Calculated properties

According to LDA, HfZrN<sub>2</sub>O (space group #107) (+1.5% uniaxial strain along [110]) has an average volume per atom of 17.1 Å3/atom. According to r²SCAN, rubidium carbide (RbC) (space group #71) has an average volume per atom of 30.4 Å3/atom. At the r²SCAN level, ordered In<sub>0.2</sub>Ga<sub>0.8</sub>P (space group #160) (+1% uniaxial strain along [0001]) shows an average volume per atom of 21.4 Å3/atom. At the rVV10 level, GeSbTe<sub>3</sub> (space group #11) shows an average volume per atom of 31.9 Å3/atom.